Crystal; Space group; Functional; G [GPa]; Modulus of elasticity [GPa]
Zn2SiO4; I-42d; r2SCAN meta-GGA; 47; 127